First-principles data

hexagonal close-packed zirconium / r2SCAN / lowest optical phonon frequency at Γ (imaginary shown as negative): 88.43 1/cm
LiLaHfZrO6 (space group I-4, tetragonal) / MACE-MPA-0 (machine-learned potential) / lowest optical phonon frequency at Γ (imaginary shown as negative): -227.3 1/cm
CdB2ZrO6 (space group R-3) / MACE-MPA-0 (machine-learned potential) / lowest optical phonon frequency at Γ (imaginary shown as negative): 119.6 1/cm
PbBi2Te4, two-dimensional crystal / PBEsol / lowest optical phonon frequency at Γ (imaginary shown as negative): 25.65 1/cm
MoPt (space group P-6m2, hexagonal), (0001) biaxial strain, ε = -1% / PBEsol / lowest optical phonon frequency at Γ (imaginary shown as negative): 149.4 1/cm
CdZn3S4 (space group P-43m, cubic) / PBEsol / lowest optical phonon frequency at Γ (imaginary shown as negative): 68.07 1/cm / average electronic part of the relative permittivity: 6.173 / long-wavelength index of refraction (isotropic average): 2.485 / optical birefringence (extraordinary minus ordinary): 0.000
Li6BiAsO8 (space group P2, monoclinic) / SevenNet-l3i5 (machine-learned potential) / lowest optical phonon frequency at Γ (imaginary shown as negative): 101.6 1/cm
HgZnSeTe (space group R3m, rhombohedral), uniaxial strain ε = -1% along [11-20] / Stillinger-Weber (force field) / lowest optical phonon frequency at Γ (imaginary shown as negative): 56.35 1/cm
γ-Si3N4 (space group Fd-3m) / PBEsol / lowest optical phonon frequency at Γ (imaginary shown as negative): 310.0 1/cm / average electronic part of the relative permittivity: 5.306 [experiment: Si3N4 (amorphous): electronic permittivity = 3.8]
ScInN2 (space group P4/mmm, tetragonal), uniaxial strain ε = -1% along [110] / PBEsol / lowest optical phonon frequency at Γ (imaginary shown as negative): 146.3 1/cm
TiAl (titanium aluminide) (space group P-6m2, hexagonal), (11-20) biaxial strain, ε = +1.6% / PBE / lowest optical phonon frequency at Γ (imaginary shown as negative): 160.9 1/cm
LaP3O8 (space group Cm, monoclinic) / MACE-MPA-0 (machine-learned potential) / lowest optical phonon frequency at Γ (imaginary shown as negative): -523.7 1/cm
NbSe2 (niobium diselenide), two-dimensional crystal, biaxial in-plane strain ε = +0.5% / PBE / lowest optical phonon frequency at Γ (imaginary shown as negative): 123.3 1/cm
CdZnGeO4 (space group Pmma, orthorhombic) / PBE / lowest optical phonon frequency at Γ (imaginary shown as negative): 37.25 1/cm
RbCuAlN2 (space group P-4m2, tetragonal) / MACE-MPA-0 (machine-learned potential) / lowest optical phonon frequency at Γ (imaginary shown as negative): 59.57 1/cm
Cd2Hg3S3Se2 (space group R3m, rhombohedral) / MACE-MPA-0 (machine-learned potential) / lowest optical phonon frequency at Γ (imaginary shown as negative): 18.15 1/cm
InAlSb2 (space group P3m1, trigonal), cell parameters taken from InGaSb2 / revPBE / lowest optical phonon frequency at Γ (imaginary shown as negative): 41.01 1/cm
trigonal yttrium oxyfluoride / PBEsol / lowest optical phonon frequency at Γ (imaginary shown as negative): 135.7 1/cm / average electronic part of the relative permittivity: 3.479 / long-wavelength index of refraction (isotropic average): 1.865 / optical birefringence (extraordinary minus ordinary): -0.070 [experiment: YOF (orthorhombic): refractive index = 1.76 (at 589 nm)]
WS2 (tungsten disulfide), two-dimensional crystal, +3.2% in-plane uniaxial strain perpendicular to the shortest lattice vector / Stillinger-Weber (force field) / lowest optical phonon frequency at Γ (imaginary shown as negative): 274.5 1/cm
Na3As (space group Fm-3m), -1% uniaxial strain along [110] / PBEsol / lowest optical phonon frequency at Γ (imaginary shown as negative): 90.03 1/cm
Sr2RuTaO6 (space group P4/mmm) / SevenNet-l3i5 (machine-learned potential) / lowest optical phonon frequency at Γ (imaginary shown as negative): 78.02 1/cm
Mn3Co2Ni (space group P4/mmm) / SevenNet-l3i5 (machine-learned potential) / lowest optical phonon frequency at Γ (imaginary shown as negative): 38.74 1/cm
B2 MgAg (space group Pm-3m, cubic), (001) biaxial strain, ε = +3% / PBE / lowest optical phonon frequency at Γ (imaginary shown as negative): 180.5 1/cm
ScIrSb (space group P-62m, hexagonal) / PET-MAD-S 1.6 (machine-learned potential) / lowest optical phonon frequency at Γ (imaginary shown as negative): -60.32 1/cm